Computed values

Formula; System; Functional; Remark; Result
the 180° domain wall on (010) in polar orthorhombic (Pca21) ZrO2; with the tetragonal pattern kept and the polar layers in register; r²SCAN+rVV10; not checked against measurements; "wall energy 330 mJ/m²; barrier for the whole wall to move one step (with oxygen crossing the cation plane) 504.1 mJ/m²; change in polarization across the wall (with oxygen crossing the cation plane) 132.8 μC/cm²; expansion across the wall 9 pm"
(100)-oriented 180° domain boundary in polar orthorhombic HfO2, space group Pca2_1; with the tetragonal pattern reversed and the polar layers in register, at -2% biaxial strain across the polar axis; r²SCAN+rVV10; not checked against measurements; "wall energy 178.2 mJ/m²; barrier for the whole wall to move one step (with oxygen crossing the cation plane) 47.1 mJ/m²; field that removes the barrier for the whole wall to move at 0 K (with oxygen crossing the cation plane) 5.0 MV/cm; change in polarization across the wall (with oxygen crossing the cation plane) 133.8 μC/cm²; expansion across the wall -5 pm"